When an In atom (bonded to 5 O at 2.05 to 2.39 Å) in In₂O₃ in the amorphous state (defect-free, quenched sample 6) is calculated with HSE06 on r2SCAN geometries (remark: such values missed their lab check, which had only other elements; a learned potential made the glass), the ¹¹⁵In C_Q is -318 MHz. We ran HSE06 (relaxed in HSE06) on the N dopant at the O site of amorphous In-Ga-O with cation ratio In:Ga = 1:5 (at an O site originally bonded to Ga at 1.84 Å, Ga at 1.91 Å, Ga at 1.95 Å) (remark: a learned potential made the glass; not checked against measurements, and a related check on crystals missed; the RPA puts such levels lower in energy; one site in one model) and found that its E_CBM - E(1-/1+) is 1.36 eV. We ran r2SCAN+rVV10 on the band of the bend of OH bonded to two Hf (the 5th highest in wavenumber of 7 such; 2 modes per cell) at the reacting site after the step O-HfCl3* + H2O → O-HfCl2(OH)* + HCl (earlier: HfCl4 binds at O-H and loses Cl as HCl) on HfO₂ (amorphous, surface OH: 6.7 nm⁻²) (1.2 nm² cell) (remark: such values missed their lab check in r2SCAN+rVV10; one small patch, and a learned potential made the glass; the product may have lower forms) and found that its harmonic band position averaged over modes with intensities as weights is 746 cm-1 and its harmonic freq. (deuterated, H → D) is 595 cm-1. When a free-standing Hf₀.₅Zr₀.₅O₂ slab (parent phase: tetragonal P42/nmc, orientation: (100), cation layers: 8) (indexed on a 3.6 × 3.6 × 5.2 Å cell, Hf and Zr in alternate planes, with 1 NH3 taken up on each face per 37 Å² cell) is calculated with r2SCAN on r2SCAN+rVV10 geometries (remark: not checked against measurements; it may have no barrier to the lower form; sensitive to the arrangement of H; only metastable), the abs. face-to-face vacuum-level offset is 0.00 eV. We ran rev-vdW-DF2 on the reaction Nb(CH3)3Cl2* → Nb(CH3)2Cl2* + CH3* on Si-terminated NbSi2(10-12) precovered with 6.5 CH3 per nm² (1.53 nm² cell) (remark: this method missed its lab check on clean surfaces' barriers; the surface itself rearranges; the barrier may be far too high, as the path may not begin at the reactant's lowest pose; the saddle has no imaginary mode on a rigid slab; the layer rearranges into a higher form than its reference, and a lower one may exist; may include a further rebuilding of the surface) and found that its activation energy from the adsorbed reactant is 1.50 eV. We ran HSE06 on r2SCAN geometries on an O atom (bonded to 2 In and 1 Ga; 2.80 Å from the defect) at an O vacancy holding two H (charge +2; as one H on metal and a hydroxyl; the missing O was bonded to 2 In and 2 Zn; nearest metals In at 2.1 Å, In at 2.2 Å, Zn at 2.6 Å, Zn at 3.1 Å and Zn at 3.2 Å) in amorphous In-Ga-Zn-O (In:Ga:Zn = 2:1:3) (remark: such values missed their lab check; a learned potential made the glass) and found that its NQCC C_Q for ¹⁷O is 3.90 MHz. When beta-Ga₂O₃ (C2/m) containing 3.2×10²¹ selenium atoms per cubic centimeter in place of 5.56% of its oxygen atoms (periodic array of neutral dopants, site beside 3 Ga (1 of them tetrahedral), at the undoped r2SCAN lattice, no spin-orbit coupling) is calculated with LAK on r2SCAN geometries (remark: not checked against measurements), the scattering potential of the dopant for conduction electrons (product of cell volume and r.m.s. matrix element, wave vector change 0.87 Å⁻¹, 1.74 eV from the band edge) is 16 eV Å³. When Pd on Ti's site in tetragonal SrTiO3 (I4/mcm) (net spin 0 μB at charge 0 and 1 μB at charge -1) is calculated with r2SCAN meta-GGA (remark: depends on the cell's size; may include a distortion of the host itself; from an extrapolated curve; such values missed their lab check), the lattice relaxation energy in charge state -1, starting from the relaxed structure of charge state 0 is 1.02 eV and the Huang–Rhys S of the final charge state -1 after a vertical transition at the geometry of charge state 0 is 20.